Simulation summary

We ran HISS on interstitial hydrogen near the interface between amorphous Al2O3 and the underlying amorphous In3GaZn2O8 (z = 2.5 Å into a-In3GaZn2O8 (z = 0 at interface 1), nearest bonded atoms 1 O at q = +1 and 1 O at q = -1) (remark: one site in one model; shallow levels aren't counted) and found that its Fermi-level-independent charge state in the band gap of amorphous In3GaZn2O8 is 1 e.